Calculations on Zn3TeSe2 (Cc, #9) with r2SCAN+rVV10 and r2SCAN (remark: signs depend on the cell's orientation) yield a piezoelectric stress coefficient (e11) of 0.00 C/m², a piezoelectric stress coefficient (e12) of 0.00 C/m², a piezoelectric stress coefficient (e13) of -0.01 C/m², a piezoelectric stress coefficient (e15) of 0.00 C/m², a piezoelectric stress coefficient (e24) of 0.00 C/m² and a piezoelectric stress coefficient (e26) of 0.00 C/m².
Calculations on SrSi7P10 (P1, #1) with DFT-r2SCAN (remark: signs depend on the cell's orientation) yield a piezoelectric stress coefficient (e11) of 0.16 C/m², a piezoelectric stress coefficient (e12) of 0.30 C/m², a piezoelectric stress coefficient (e13) of -0.18 C/m², a piezoelectric stress coefficient (e14) of -0.05 C/m², a piezoelectric stress coefficient (e15) of 0.28 C/m² and a piezoelectric stress coefficient (e16) of -0.02 C/m².
Calculations on PtSnO4 (I41md) with DFT-r2SCAN (remark: signs depend on the cell's orientation) yield a piezoelectric stress coefficient (e15) of -0.06 C/m², a piezoelectric stress coefficient (e31) of 0.08 C/m² and a piezoelectric stress coefficient (e33) of -0.12 C/m².
Calculations on ordered W0.25Mo0.75Se0.5S1.5 (P-6m2, #187) with r2SCAN+rVV10 and r2SCAN (remark: signs depend on the cell's orientation) yield a piezoelectric stress coefficient (e22) of 0.04 C/m².
With DFT-r2SCAN, we obtain for HfZrO4 (P21) (remark: signs depend on the cell's orientation) a piezoelectric stress coefficient (e34) of -0.30 C/m² and a piezoelectric stress coefficient (e36) of 0.03 C/m².
Calculations on half-Heusler titanium cobalt antimonide with DFT-r2SCAN (remark: signs depend on the cell's orientation) yield a piezoelectric stress coefficient (e14) of -1.36 C/m².
Calculations on Al4InAgTe8 (C2, #5) with r2SCAN+rVV10 and r2SCAN (remark: signs depend on the cell's orientation) yield a piezoelectric stress coefficient (e34) of -0.09 C/m² and a piezoelectric stress coefficient (e36) of -0.02 C/m².
With DFT-r2SCAN, we obtain for SnRhSbO6 (P42nm, #102) (remark: signs depend on the cell's orientation) a piezoelectric stress coefficient (e15) of -0.04 C/m², a piezoelectric stress coefficient (e31) of -0.03 C/m² and a piezoelectric stress coefficient (e33) of 0.08 C/m².
With r2SCAN+rVV10 and r2SCAN, we obtain for Cd2HgSe2S (Cmc21, #36) (remark: signs depend on the cell's orientation) a piezoelectric stress coefficient (e15) of -0.18 C/m², a piezoelectric stress coefficient (e24) of -0.20 C/m², a piezoelectric stress coefficient (e31) of -0.29 C/m², a piezoelectric stress coefficient (e32) of -0.31 C/m² and a piezoelectric stress coefficient (e33) of 0.44 C/m².
Calculations on ordered ZnTe0.2Se0.8 (R3m, #160) with DFT-r2SCAN (remark: signs depend on the cell's orientation) yield a piezoelectric stress coefficient (e15) of 0.02 C/m², a piezoelectric stress coefficient (e22) of 0.04 C/m², a piezoelectric stress coefficient (e31) of 0.04 C/m² and a piezoelectric stress coefficient (e33) of 0.00 C/m².
With r2SCAN+rVV10 and r2SCAN, we obtain for Al3AgAs2Te2 (P-4m2, #115) (remark: signs depend on the cell's orientation) a piezoelectric stress coefficient (e15) of 0.01 C/m² and a piezoelectric stress coefficient (e31) of 0.05 C/m².
Calculations on PdNa2S2 (Cmc21, #36) with DFT-r2SCAN (remark: signs depend on the cell's orientation) yield a piezoelectric stress coefficient (e15) of -0.12 C/m², a piezoelectric stress coefficient (e24) of -0.09 C/m², a piezoelectric stress coefficient (e31) of 0.04 C/m², a piezoelectric stress coefficient (e32) of 0.06 C/m² and a piezoelectric stress coefficient (e33) of -0.06 C/m².
With r2SCAN+rVV10 and r2SCAN, we obtain for Ga2BaSe4 (I422, #97) (remark: signs depend on the cell's orientation) a piezoelectric stress coefficient (e14) of -0.13 C/m².
Calculations on NiKP3O9 (R3, #146) with r2SCAN+U and HSE06 (remark: signs depend on the cell's orientation) yield a piezoelectric stress coefficient (e11) of 0.06 C/m², a piezoelectric stress coefficient (e14) of 0.01 C/m², a piezoelectric stress coefficient (e15) of -0.05 C/m², a piezoelectric stress coefficient (e22) of -0.07 C/m², a piezoelectric stress coefficient (e31) of -0.05 C/m² and a piezoelectric stress coefficient (e33) of -0.07 C/m².
Calculations on ordered Mg0.5Zn0.5Se (I-42d, #122) with r2SCAN+rVV10 and r2SCAN (remark: signs depend on the cell's orientation) yield a piezoelectric stress coefficient (e14) of 0.15 C/m² and a piezoelectric stress coefficient (e36) of 0.17 C/m².
With r2SCAN+rVV10 and r2SCAN, we obtain for lecontite (NH4NaSO4·2H2O) (remark: signs depend on the cell's orientation) a piezoelectric stress coefficient (e14) of -0.01 C/m², a piezoelectric stress coefficient (e25) of 0.03 C/m² and a piezoelectric stress coefficient (e36) of -0.01 C/m².